## Ba2TlF8 (Imm2, No. 44)
r²SCAN results
calculated whole band gap of the insulating spin: 4.36 eV

## Nb3W2B6 (Cmmm)
r²SCAN results
volume: 10.4 Å³/atom

## TaIrIn7O8 (F-43m, No. 216)
r²SCAN results
elastic constant (C11): 207 GPa
elastic constant (C12): 66.0 GPa
elastic constant (C44): 35.6 GPa

## ZnIr2RhMg2Y3 (Amm2, No. 38)
r²SCAN results
electrons per atom (filled shells, Y 4d): 2.2
band centre from the Fermi level (filled shells, Y 4d): -2.65 eV
electrons per atom (filled shells, Rh 4d): 8.8
band centre from the Fermi level (filled shells, Rh 4d): -2.33 eV
electrons per atom (filled shells, Ir 5d): 8.4
band centre from the Fermi level (filled shells, Ir 5d): -2.49 eV

## PdTe2Se4 (Cmmm, No. 65)
r2SCAN+rVV10 results
volume: 26.9 Å³/atom

## Zr5Pd (Cmmm)
r²SCAN results
calculated band gap: 0.00 eV

## SnAlBa (P6_3/mmc, No. 194)
r²SCAN results
electrons per atom (filled shells, Ba 5p): 6.0
band centre from the Fermi level (filled shells, Ba 5p): -13.93 eV
electrons per atom (filled shells, Al 3p): 2.5
band centre from the Fermi level (filled shells, Al 3p): -2.71 eV
electrons per atom (filled shells, Sn 5s): 1.3
band centre from the Fermi level (filled shells, Sn 5s): -7.84 eV

## AgCsCl2 (P4/nmm, No. 129)
r2SCAN with spin–orbit coupling results
valence spin splitting: 0.00 meV
valence spin splitting coefficient α: 0.00 eV Å
conduction spin splitting: 0.00 meV
conduction spin splitting coefficient α: 0.00 eV Å

## Be2AgCsF6 (C2/c, No. 15)
HSE06 results
calculated least direct gap: 5.43 eV
calculated band gap with spin-orbit coupling: 5.32 eV

## SnBiAgSe4 (Imma, No. 74)
r2SCAN+rVV10 results
states at the Fermi level: 0.041 per eV per atom

## SnZnAs2 (R3m, No. 160)
r2SCAN+rVV10 results
interband ε2 (0.5 eV): 2.6
interband ε2 (0.75 eV): 2.5
interband ε2 (1 eV): 3.4
interband ε2 (1.25 eV): 5.9
interband ε2 (1.5 eV): 7.7
interband ε2 (2 eV): 8.0

## Rh3HoC (Pm-3m, No. 221)
r²SCAN results
interband ε2 (3 eV): 17
interband ε2 (5 eV): 12

## Pd4Y3La (Pm, No. 6)
r²SCAN results
volume: 23.0 Å³/atom

## NpPr2Cs2Se6 (C2/m, No. 12)
r2SCAN+rVV10 results
net moment without 4f moments: 0.00 μB per formula unit

## VO2 (P2_1/c, No. 14)
r2SCAN+U results
electron density of states mass: 4.1 m_e
effective density of conduction states at 300 K: 2.1e+20 per cm³
distance to the next conduction band of its spin: 0.05 eV
distance to the conduction bottom of the other spin: 1.05 eV
hole mass: 2.5 m_e
hole density of states mass: 1.4 m_e

## Mn2VSbO6 (P21/c), 121Sb Mössbauer spectrum
r²SCAN results
isomer shift against InSb (Sb): 7.73 mm/s
quadrupole coupling (Sb): 0.74 mm/s
field gradient Vzz (Sb): -1.69 ×10²¹ V/m²
field gradient's asymmetry (Sb): 0.87